Simulation summary

trigonal BPO4 (boron phosphate) [P3221], at 15 GPa by PBE → enthalpy relative to the P3121 structure -0.01 meV/atom
monoclinic Se (selenium) [C2/m], at 1.5 GPa by LDA (remark: doubtful: it includes the strain energy of another functional's geometry) → enthalpy relative to the P3121 structure 61.59 meV/atom